Calculations on an O vacancy near the interface of SiO2 on 4H-SiC(1-100) (4.6 Å into the amorphous SiO2 from interface 2, at a site bonded to 2 Si) with HSE06 hybrid DFT (remark: one site in one model; not converged with the cell's size; this method missed its lab check) yield a transition level above valence band of 4H-SiC (+2/+1) of 1.74 eV, a transition level below conduction band of 4H-SiC (+2/+1) of 1.40 eV, a transition level above valence band of amorphous SiO2 (+2/+1) of 4.11 eV and a transition level below conduction band of amorphous SiO2 (+2/+1) of 3.36 eV.